DFT results

According to r2SCAN meta-GGA, Ca₂Pd₂Pt intermetallic (Immm) has a Drude plasma energy ħΩ_p of 3.27 eV, an rms Fermi velocity ⟨v_F²⟩^(1/2) of 5.67 ×10⁵ m/s, an electrical resistivity times electron MFP of 28.2 ×10⁻¹⁶ Ω m², a plasma frequency along the direction where it is lowest of 2.75 eV, a maximum plasma energy ħω_p of 3.71 eV and a product of bulk resistivity and mean free path (ρ0λ) along the optimal axis of 22.0 ×10⁻¹⁶ Ω m². According to r2SCAN meta-GGA, yttrium manganese gallium germanide (Y₃MnGa₃Ge₂) (P6̄2m) has a Drude plasma energy ħΩ_p of 2.02 eV, an rms Fermi velocity ⟨v_F²⟩^(1/2) of 2.64 ×10⁵ m/s, an electrical resistivity times electron MFP of 33.7 ×10⁻¹⁶ Ω m², a plasma frequency along the direction where it is lowest of 1.84 eV, a maximum plasma energy ħω_p of 2.33 eV and a product of bulk resistivity and mean free path (ρ0λ) along the optimal axis of 27.3 ×10⁻¹⁶ Ω m². At the r2SCAN meta-GGA level, Ag2Zn3Al2 (C2/m) shows a Drude plasma energy ħΩ_p of 7.05 eV, an rms Fermi velocity ⟨v_F²⟩^(1/2) of 10.1 ×10⁵ m/s, an electrical resistivity times electron MFP of 10.7 ×10⁻¹⁶ Ω m², a plasma frequency along the direction where it is lowest of 5.84 eV, a maximum plasma energy ħω_p of 8.23 eV and a product of bulk resistivity and mean free path (ρ0λ) along the optimal axis of 8.16 ×10⁻¹⁶ Ω m². At the r2SCAN meta-GGA level, Sr₃Ag₄In₂ intermetallic (C2/m) shows a Drude plasma energy ħΩ_p of 3.14 eV, an rms Fermi velocity ⟨v_F²⟩^(1/2) of 4.16 ×10⁵ m/s, an electrical resistivity times electron MFP of 23.9 ×10⁻¹⁶ Ω m², a plasma frequency along the direction where it is lowest of 2.52 eV, a maximum plasma energy ħω_p of 3.92 eV and a product of bulk resistivity and mean free path (ρ0λ) along the optimal axis of 16.4 ×10⁻¹⁶ Ω m².